TaCrC in P3m1 (+1.5% biaxial strain in the (11-20) plane) was studied in r2SCAN meta-GGA, where its lowest q = 0 optical phonon frequency ν_opt (minus sign if imaginary) equals 179.3 cm^-1.